Calculated properties

Within r2SCAN molecular dynamics, the recoil ejection of OH from the surface of rearranged form of amorphous HfO2 with F, then modified (added HF: 3.3 per nm²) (kick along the outward normal to the group OH as a whole, which has 3 O-Hf bonds to the surface and whose O lies 3.07 Å below the highest atom, 1.19 nm² cell at 0 K, one trajectory after a recoil of 8.114 eV) (remark: a learned potential made the glass) is found to have a perpendicular kinetic energy E⊥ of OH at 77.11 fs of 0.51 eV and a perpendicular kinetic energy E⊥ of OH at 98.53 fs of 0.42 eV.